pristine Si(001)(2×1), band of the scissor of GeH2 bonded to Ge and Si (mixed with the scissor of GeH2 bonded to Ge; one mode per cell) at the reacting site after the step Ge2H6(g) → Ge2H5* + H* (at neighbouring atoms of two dimers in one row (bare Si and bare Si)), supercell cross-section 2.4 nm² by PBEsol (remark: the product may have lower forms) → harmonic vibrational frequency 805 cm-1